Compound; Symmetry; Case; Method; Remark; Result; experiment
monoclinic C4H10Cl2N10Zn; #15; +3.6% biaxial strain in the (001) plane, other dimensions held; r2SCAN+rVV10; -; computed smallest direct gap 4.697 eV; -
monoclinic C8H18P2O4; #12; -; HSE06+D3(BJ); -; computed smallest direct gap 5.531 eV; -
rhombohedral MgTi3Ru4 intermetallic; #166; +2% biaxial strain in the (0001) plane, other dimensions held; HSE06 hybrid DFT; -; "density of states within about 0.2 eV of the Fermi level 0.432 states/eV per atom; energy relative to the unstrained cell 16.06 meV/atom; mean in-plane stress, positive in tension 8.739 GPa"; -
hexagonal indium tin nitride In2SnN; #194; -; r2SCAN meta-GGA; -; "lattice constant a 3.403 Å; lattice constant c 16.00 Å; density 7.499 g/cm³; mean distance to the nearest neighbour 2.611 Å"; -
rhombohedral potassium cadmium tin iodide K2CdSnI6; #146; -1% biaxial strain in the (0001) plane; DFT (PBEsol); -; "hole mass (harmonic mean over directions) 0.631 m_e; energy relative to the unstrained cell 0.732 meV/atom; mean in-plane stress, positive in tension -0.265 GPa"; -
TiPd2; I4/mmm; at 5 GPa; AM05; -; "density of states within about 0.2 eV of the Fermi level 0.676 states/eV per atom; mean Fermi velocity 3.368 10⁵ m/s"; -
In7AlP8; Pmm2; -; PET-MAD-S 1.6 (machine-learned potential); -; lowest optical phonon at the zone centre (negative if imaginary) -30.61 cm⁻¹; -
tetragonal Ni9PdSn2 intermetallic; #123; -; DFT (PBEsol); -; "density 9.955 g/cm³; mean distance to the nearest neighbour 2.559 Å; lattice constant a 3.661 Å; lattice constant c 10.86 Å; mean distance from the Pd site to its 12 nearest neighbours 2.549 Å"; -
monoclinic SnZrSe2Te2; #8; -; vdW-DF-cx; -; density of states within about 0.2 eV of the Fermi level 0.275 states/eV per atom; -
monoclinic NbSn3S5Se3; #8; at 1 GPa; r2SCAN meta-GGA; -; "longest distance from Nb to its first shell of neighbours 2.774 Å; change in volume -2.424 %"; -
rhombohedral calcium tantalum zirconium oxide Ca2TaZrO6; #146; -; HSE06 hybrid DFT; -; density of states within about 0.2 eV of the Fermi level 0.249 states/eV per atom; -
M'-LuTaO4; P2/c; -0.75% biaxial strain in the (010) plane; r2SCAN meta-GGA; -; computed smallest direct gap 4.913 eV; -
Pt3PdSe8; P2/m; -; GFN1-xTB (tight binding); -; density of states within about 0.4 eV of the Fermi level 0.189 states/eV per atom; -
orthorhombic KCO2H; #63; -; optPBE-vdW; -; volume 14.1 Å³/atom; -
AgAlSnS4; C2; -; DFT (PBEsol); -; volume 23.1 Å³/atom; -
tetragonal uranium gold silicide UAu2Si2; #129; -; r2SCAN meta-GGA; not the ground state; net moment 0.55 μB/atom; -
Ca2PbCl6; P-31m; +1.5% biaxial strain in the (0001) plane, other dimensions held; TASK; -; computed smallest direct gap 5.690 eV; -
Sr2HFBr2; P-4m2; -; PET-MAD-S 1.6 (machine-learned potential); -; "shear modulus (Hill average) 21.50 GPa; Young's modulus (Hill average) 54.40 GPa; elastic constant C11 75.74 GPa; elastic constant C12 25.61 GPa; elastic constant C13 30.64 GPa; elastic constant C33 39.23 GPa"; -
orthorhombic CaMg2Co intermetallic; #63; -; SevenNet-l3i5 (machine-learned potential); -; lowest optical phonon at the zone centre (negative if imaginary) 84.37 cm⁻¹; -
monoclinic Ti6NbAl5 intermetallic; #10; +4.5% shear strain between [100] and [010]; DFT-LDA; -; density of states within about 0.4 eV of the Fermi level 0.866 states/eV per atom; -
Ba3Ga2Ge2; Immm; -; SCAN+rVV10; -; density of states within about 0.2 eV of the Fermi level 0.349 states/eV per atom; -
2H-YCuO2; #194; -1.5% biaxial strain in the (0001) plane; r2SCANh; -; computed band gap 3.78 eV; unstrained YCuO2 (phase not stated): optical gap = 3.5 eV
PtSn4; P3121; -; optB88-vdW; -; density of states within about 0.4 eV of the Fermi level 0.389 states/eV per atom; -
tetragonal rubidium sodium barium phosphide RbNaBa2P2; #115; -; PET-OMat-S (machine-learned potential); -; volume 36.6 Å³/atom; -